transition-state theory on r2SCAN+rVV10 (no better than guessing on published processes) run on clean Ru(0001) surface versus an a-HfO2 surface with 6.7 OH groups per nm², initial uptake of tricarbonyl(trimethylenemethane)ruthenium after the inhibitor butylphosphonic acid (100 Pa; a full layer wherever it stays), precursor pressure at the surface 10 Pa (remark: this method missed its lab check on sticking probabilities; first steps on ideal surfaces, not a film's selectivity; one patch of a glass that a learned potential made; this approach missed its lab check on selectivity; uptake on HfO2 may be too high; uptake on Ru(0001) is rough) finished: decadic logarithm of the uptake rate ratio r(Ru(0001))/r(HfO2) at 150 °C = -48.4, decadic logarithm of the uptake rate ratio r(Ru(0001))/r(HfO2) at 250 °C = -39.3
ωB97M-V/SMD//B3LYP-D4 run on aqueous Si-N bond scission in SiF3-NHSiH3 (a cluster representing silicon nitride) by H3PO4 in the presence of H3O⁺, 3 additional explicit water molecules, 1 M preassociated etchant, associative pathway (remark: this method missed its lab check; ωB97M-V's Si-N barriers are far below those from measured etch rates) finished: contribution of the gas-phase electronic energy to Δ‡G at T = 25 °C = 157.8 kJ mol⁻¹, solvation contribution to the Gibbs free energy of activation (implicit solvent, 25 °C) = -90.3 kJ mol⁻¹, ΔZPVE term in ΔG‡ (25 °C) = -9.0 kJ mol⁻¹, thermal enthalpy correction to ΔG‡ (excluding ZPE) at 25 °C = 3.4 kJ mol⁻¹, -TΔS term in the Gibbs free energy barrier at 25 °C = -8.1 kJ mol⁻¹
r²SCAN run on B1-phase AlN with Si occupying 12.5% of the cation sites and 4.17% of the cation sites vacant for charge compensation, σ = 0, single SQS configuration, Al40Si6N48 (remark: the same calculation in r2SCAN+rVV10 missed its lab check) finished: energy above the wurtzite phase = 360.7 meV per formula unit
r2SCAN-D4//ωB97X-D3(BJ) run on the gas-phase dissociative ionization e⁻ + GeF4(py) → GeF3(py) + F⁺ + 2 e⁻, py: pyridine (remark: not checked against measurements) finished: thermodynamic threshold energy at 0 K = 22.83 eV
rev-vdW-DF2//r2SCAN+rVV10 run on hydroxylated monoclinic ZrO2(-111) facet bearing 4.5 bridging OH groups per square nanometer, reaction Ru(tmm)(CO)3 → Ru(tmm)(CO)2* + CO (Ru(tmm)(CO)3 = tricarbonyl(trimethylenemethane)ruthenium) at a full inhibitor layer of bis(dimethylamino)dimethylsilane (bound by SiMe2(NMe2)2 + H* → SiC4H12N* + C2H7N; 2.3 per nm²), less one molecule per cell,, 1.33 nm² supercell (remark: not checked against measurements; an unconfirmed saddle) finished: transition-state energy referenced to the reactants at infinite separation = 0.78 eV, activation energy from the adsorbed state = 1.57 eV, change in transition-state energy on inhibition, inhibited minus uninhibited, most favourable site on each surface = -0.14 eV
r2SCAN ΔSCF on r2SCAN+rVV10 geometries run on H–Si(100)(2×1) with one Si–H bond per dimer atom, C atom (in C4H10AlO; bonded to H, O and 2 C) of the adsorbed product of the step Si-H* + AlMe2(OiPr) → Si-AlMe(OiPr)* + CH4, at a coverage of 0.85/nm² (remark: not checked against measurements; the product may have lower forms) finished: shift in carbon 1s binding energy from that of carbon bonded to H, O and 2 C in an isolated AlMe2(OiPr) molecule = -1.03 eV, initial-state part of the C 1s shift (relative to C bonded to H, O and 2 C in gaseous AlMe2(OiPr)) = 0.30 eV, final-state (screening) part of the C 1s shift (relative to C bonded to H, O and 2 C in gaseous AlMe2(OiPr)) = -1.33 eV
RPBE//rev-vdW-DF2 run on elementary step TiH(NH2)F* → TiHF* + NH2* on TiN(100) with mixed N/Ti termination finished: energy barrier for the surface reaction from the adsorbed initial state = 1.61 eV
r²SCAN run on crystalline InGaZnO4 (R3m) at a substitutional B doping level of 3.1×10²¹/cm³ (Ga-site fraction 25%), crystal with Ga and Zn in separate layers, periodic array of neutral dopants, at the undoped r2SCAN lattice, site symmetry 3m, no spin-orbit coupling (remark: not checked against measurements; the valence band edge is ill-defined) finished: calculated mean energy of the in-gap dopant band (VBM = 0) = 0.20 eV, calculated lowest energy of the dopant-induced band in the gap, referenced to the top of the valence band = 0.05 eV, calculated E_max(in-gap impurity band) − E_v = 0.35 eV, filling factor of the impurity band within the energy gap = 100 %, in-gap IB weight on B = 0.0 %, percentage of the dopant-induced band in the gap residing on the atoms next to boron = 42 %
r2SCAN+rVV10 run on wz-Al0.67Sc0.33N with a cation-site Y concentration of 8.33%, (0001) film, biaxial strain ε = -1%, one Al28Sc16Y4N48 quasirandom cell, lowest-lying unconstrained +P to −P path found, 48 f.u. (remark: not checked against measurements) finished: polarisation switching barrier = 70.1 meV per formula unit
HSE06 ΔSCF on r2SCAN geometries run on amorphous In-Ga-Zn oxide (In:Ga:Zn = 3:1:2), O atom (neighbours Zn at 1.89 Å (which has 4 O), Zn at 1.91 Å (5 O), In at 2.10 Å (6 O); 3.59 Å from the defect) at an O vacancy holding one H (charge -1; as H on metal; the missing O was bonded to 3 In and 1 Zn; nearest metals In at 1.7 Å, In at 2.1 Å, In at 2.5 Å, In at 2.7 Å and Zn at 3.7 Å) (remark: not checked against measurements; a learned potential made the glass; it may ionize in a larger cell; metals trap two of the electrons, and in HSE06 such forms are almost never as stable as charge +1; without the cell's charged background, about 0.2 eV higher per unit of positive charge) finished: O 1s core-level binding energy shift relative to the O average in the defect-free film = -0.89 eV
r²SCAN run on interfacial Sn in the Cu(111)/Ti-TiN(111) coincidence interface (Ti-terminated TiN), area per solute 0.66 nm², supercell with 4:3 surface cells, rotation angle 30°, in-plane strains in TiN of -2.4% and -2.4% (remark: this method missed its lab check; an idealized interface, with no sites tried inside the TiN; the conductor would break within itself first) finished: change in ideal work of separation per segregant atom, Rice-Wang thermodynamic model, segregant on the TiN fracture surface (negative if embrittling) = -1.08 eV, change in ideal work of separation per unit area on solute segregation, solute remaining on the TiN surface = -0.26 J m⁻²
PBEsol ΔSCF on r2SCAN+rVV10 geometries run on α-cristobalite SiO2 (101) with silanol number α_OH = 4.9 nm⁻² (single silanols), Hf atom (in C6H17HfN2Se; bonded to 2 N and Se, and to 2 O of the surface) of the adsorbed product of the step O-Hf(NEtMe)3* + H2Se → O-Hf(NEtMe)2(SeH)* + HNEtMe (earlier: Hf(NEtMe)4 binds at O-H and loses NEtMe as HNEtMe), at a coverage of 0.61/nm² (remark: not checked against measurements; the product may have lower forms; less sure for a transition metal in a compound) finished: Hf 4f7/2 core-level shift (CLS) referenced to Hf coordinated by 4 N in the free Hf(NEtMe)4 molecule = 0.85 eV
rev-vdW-DF2 run on CHNC adsorbed on the Rh(111) surface finished: shortest adsorbate-to-substrate C–Rh bond distance = 1.95 Å, shortest adsorbate-to-substrate N–Rh bond distance = 2.28 Å, longest C–N bond in the adsorbed species = 1.37 Å, C-H bond length of the adsorbed species = 1.10 Å
PBEsol + transition-state theory with r2SCAN vibrations run on HfSi2 in Cmcm, no. 63, Si vacancy (VSi) (remark: the same calculation in r2SCAN missed its lab check on diffusion in compounds) finished: lg D of the migrating defect in the [100] direction (a axis), D in cm² s⁻¹, 300 °C = -12.7
PBEsol run on polar o-phase ZrO2 with Si replacing 12.5% of the cations plane by plane, in adjacent cation planes normal to its a axis, Zr28Si4O64 cell at its equilibrium lattice parameters (remark: not checked against measurements) finished: Hill-averaged bulk modulus = 203 GPa, arithmetic mean of the Voigt and Reuss shear moduli = 88 GPa
ωB97M-V/SMD//B3LYP-D4 with 12 explicit outer waters and a learned potential's vibrations run on the aqueous conversion of [In(NCS)(H2O)5]²⁺ (octahedral, singlet, ligand bound by 1 N) to [In(NCS)(H2O)6]²⁺ (pentagonal bipyramidal, singlet, ligand bound by 1 N), balanced by liquid water; ligand, in any protonation state: thiocyanate (remark: not checked against measurements; unsure by about 10 kJ/mol) finished: standard ΔG at 25 °C = 13.0 kJ mol⁻¹